Computed values

We ran DFT-r2SCAN on MoDy₂O₅ (space group P2/m, monoclinic) and found that its formation energy is -3.27 eV/atom.
We ran r2SCAN+rVV10 on BiAlSe2F4 (space group P1) and found that its formation energy is -2.41 eV/atom.
We ran r2SCAN+rVV10 on Nb₂CeSb₄ (space group Cmmm, orthorhombic) and found that its formation energy is -0.36 eV/atom.
We ran DFT-r2SCAN on Hg₂AgPu₅ (space group Cmmm, orthorhombic) and found that its formation energy is -0.23 eV/atom.